{"compound": "Pb3ZrSn2O9", "space_group": "Amm2", "method": "LAK", "remark": "doubtful", "conduction-band effective mass [m0]": 0.48}
{"compound": "GaAl₂As₃", "space_group": "P3m1", "system": "(112̄0) facet, thickness t = 8.0 Å", "method": "DFT (LDA)", "conduction band minimum below the vacuum level [eV]": 4.37}
{"compound": "ordered Mg₀.₇₅Zn₀.₂₅O", "space_group": "Pmm2", "system": "fluorine substituting for oxygen (site 3 of 4), 1-in-16 replacement", "method": "DFT-PBEsol", "unit cell dimension a [Å]": 3.524, "b lattice parameter [Å]": 4.235, "cell parameter along the c axis [Å]": 6.094, "mean distance between the dopant and its 5 nearest neighbours [Å]": 2.198, "relative change in mean atomic volume [%]": 2.213}
{"compound": "Ni", "system": "film with its surfaces parallel to the (0001) planes, thickness ~8 Å, Cu replacing the outermost Ni atoms", "method": "DFT (LDA)", "average nearest-neighbor distance [Å]": 2.419, "thickness between the outermost atoms [Å]": 6.029, "first-neighbor distance from a substitutional site to the film's host atoms [Å]": 2.461}